| compound | case | theory | remark | shortest As-Cl distance (center to ligand) [Å] | longest As-Cl distance (center to ligand) [Å] | As-N distance [Å] | Cl-As-Cl angle [degrees] | smallest Cl-As-N angle [degrees] | largest Cl-As-N angle [degrees] |
|---|---|---|---|---|---|---|---|---|---|
| gaseous AsCl2(NEt2)⁺ | doublet, cation of: dichloro(diethylamino)arsine | ωB97X-D3(BJ) | the ion is at best metastable | 2.122 | 2.136 | 1.951 | 101 | 92 | 98 |